First-principles data

crystal	system	theory	remark	shift in adsorption energy vs. the clean surface (positive if weaker) [eV]
MoI4 adsorbed on the Si-terminated Mo3Si(110) surface pre-covered by 14.8 H nm⁻²	slab area 1.35 × 10⁻¹⁴ cm² per cell	rev-vdW-DF2	this method missed its lab check on clean surfaces; the layer rearranges into a higher form than its reference, and a lower one may exist; an adsorbed state may be short-lived; it may split as it lands	0.75
CH3CHOH adsorbed on the Ru(0001) surface precovered with 11.8 × 10^14 F atoms/cm²	slab area 1.02 × 10⁻¹⁴ cm² per cell	RPBE//rev-vdW-DF2	the same calculation in rev-vdW-DF2 missed its lab check on clean surfaces; includes a transfer of charge that depends on the cell, and is probably overstated; it binds differently on the clean surface	-1.15
HCO adsorbed on Ir(211) precovered with 1.6 (MeCp) per nm²	1.82 nm² cell	rev-vdW-DF2	this method missed its lab check on clean surfaces; the clean surface's cell may differ in width	0.00
AlCl3 adsorbed on the Al-terminated Al3Ti(110) surface pre-covered by 15.0 F nm⁻²	slab area 1.4 × 10⁻¹⁴ cm² per cell	RPBE//rev-vdW-DF2	the same calculation in rev-vdW-DF2 missed its lab check on clean surfaces; the surface itself rearranges; the layer rearranges into a lower form than its reference; an adsorbed state may be short-lived; may include a further rebuilding of the surface; it binds differently on the clean surface	0.82
Pt(CH3)2(CO)2 adsorbed on Si-terminated PtSi(011) (axes b < a < c) precovered with 5.7 I per nm²	slab area 1.58 × 10⁻¹⁴ cm² per cell	optB88-vdW//rev-vdW-DF2	the same calculation in rev-vdW-DF2 missed its lab check on clean surfaces; the surface itself rearranges; it may split as it lands; it binds differently on the clean surface	0.84
HCHO* on Mo(110) at an acac precoverage of 2.3 nm⁻²	1.75 nm² cell, acac: acetylacetonate	rev-vdW-DF2	this method missed its lab check on clean surfaces; the layer has a lower arrangement that the search missed; the clean surface's cell may differ in width	0.37
CH3 adsorbed on Co/Si-terminated CoSi(100) precovered with 0.6 iPr-dad per nm²	1.56 nm² cell, iPr-dad: 1,4-diisopropyl-1,4-diazabutadiene	RPBE//rev-vdW-DF2	the same calculation in rev-vdW-DF2 missed its lab check on clean surfaces; the clean surface's cell may differ in width	0.04
HCO adsorbed on Rh(211) precovered with 1.7 (MeCp) per nm²	1.78 nm² cell	optB88-vdW//rev-vdW-DF2	the same calculation in rev-vdW-DF2 missed its lab check on clean surfaces; the layer rearranges into a lower form than its reference; the clean surface's cell may differ in width	-0.15
SiH2Cl2 adsorbed on Si-terminated IrSi(011) (axes b < a < c) precovered with 2.5 CH2CHCH2 per nm²	slab area 1.57 × 10⁻¹⁴ cm² per cell	optB88-vdW//rev-vdW-DF2	the same calculation in rev-vdW-DF2 missed its lab check on clean surfaces; an adsorbed state may be short-lived	0.00
SiH3SiH2 adsorbed on Ni/Si-terminated NiSi(111) precovered with 1.3 iPr-amd per nm²	1.54 nm² cell, iPr-amd: N,N'-diisopropylacetamidinate	RPBE//rev-vdW-DF2	the same calculation in rev-vdW-DF2 missed its lab check on clean surfaces; the clean surface's cell may differ in width	0.62
CH3* on iPr-amd-precovered Si-terminated CoSi2(111) (1.3 iPr-amd per nm²)	1.49 nm² cell, iPr-amd: N,N'-diisopropylacetamidinate	optB88-vdW//rev-vdW-DF2	the same calculation in rev-vdW-DF2 missed its lab check on clean surfaces; the clean surface's cell may differ in width	0.06
Al(CH3CH(CH2)CH3)3 adsorbed on Al-terminated RuAl(100) precovered with 6.2 CO per nm²	slab area 1.61 × 10⁻¹⁴ cm² per cell	rev-vdW-DF2	this method missed its lab check on clean surfaces; the layer rearranges into a higher form than its reference, and a lower one may exist; an adsorbed state may be short-lived; it binds differently on the clean surface	0.09